First-principles data

Calculations on Nb₃GaSi₅ in Cmcm with r²SCAN yield a density of 5.98 g/cm³, an energy above competing phases of 101 meV/atom, a cohesive energy of 5.47 eV/atom and a states at Fermi level of 0.42 per eV per atom.
Calculations on Na3AuO2 in P42/mnm with r²SCAN yield a shear modulus of 17 GPa and a Young's modulus of 46 GPa.
With r²SCAN, we obtain for Gd₂GaHf₃N₃ in C2/m (remark: the magnetic order is undecided) a largest atomic moment of 6.95 μB, a magnetisation of 0.00 T, a size of the spin polarisation at Fermi level of 0.00 % and a lead of parallel spins over the best other order of -7 meV per magnetic atom.
Calculations on ordered GaSe₀.₅S₀.₅ in R3m with the study of doping limits (r2SCAN+rVV10, against HSE06's band edges) yield a p-type doping limit above the valence-band top of -0.64 eV.